Simulation summary

ordered Ba0.5Sr0.5TiTe3 in P-6m2
functional: revPBE
density of states N(E) averaged over approximately EF ± 0.4 eV: 0.479 states/eV per atom

ScTaInC in P-6m2, V_Sc× center, 32-site supercell
functional: DFT (PBE)
density of states N(E) averaged over approximately EF ± 0.4 eV: 0.435 states/eV per atom

Hf4CN3 in Cmmm, V_Hf× center (next to 2 C and 4 N), 32-site supercell
functional: DFT (PBE)
density of states N(E) averaged over approximately EF ± 0.4 eV: 0.219 states/eV per atom

Ta5Ge3 in Fmmm
functional: r²SCAN+rVV10
density of states N(E) averaged over approximately EF ± 0.4 eV: 0.351 states/eV per atom

ordered AgTaS1.5Te1.5 in Amm2
functional: DFT (PBE)
density of states N(E) averaged over approximately EF ± 0.4 eV: 0.187 states/eV per atom

ZrSnSe4 in P2/m, Sb substituting for Se (next to 2 Sn and 1 Zr), 1 in 16
functional: PBE+D3(BJ)
density of states N(E) averaged over approximately EF ± 0.4 eV: 0.280 states/eV per atom

Co4Pt3Pd in Cmmm, Ni_Pt center (next to 8 Co, 2 Pd and 2 Pt), dopant: Ni, 16.7%
functional: DFT-LDA
density of states N(E) averaged over approximately EF ± 0.4 eV: 1.269 states/eV per atom
spin polarisation of the electronic states near the Fermi level: -57.78 %
net spin magnetic moment per cell: 17.26 Bohr magnetons
max. atomic spin moment ms: 1.748 Bohr magnetons

TaNbCN in P3m1, O_N center, 1 of 9 replaced
functional: DFT (PBE)
density of states N(E) averaged over approximately EF ± 0.4 eV: 0.459 states/eV per atom

Ti5Ge3 in P63/mcm
functional: r²SCAN+rVV10
density of states N(E) averaged over approximately EF ± 0.4 eV: 0.667 states/eV per atom

FeNi3Si2 in Amm2
functional: DFT (PBE)
density of states N(E) averaged over approximately EF ± 0.4 eV: 0.708 states/eV per atom

HfZrCN in R3m, H_i× center, 28-site supercell
functional: DFT (PBEsol)
density of states N(E) averaged over approximately EF ± 0.4 eV: 0.224 states/eV per atom

Si7C in P-43m
functional: DFT (PBEsol)
density of states N(E) averaged over approximately EF ± 0.4 eV: 0.098 states/eV per atom
max. Γ phonon freq. (computed cell): 601.7 cm⁻¹
mixing enthalpy (reference states: C and Si, both in space group Fd-3m): 166.5 meV per atom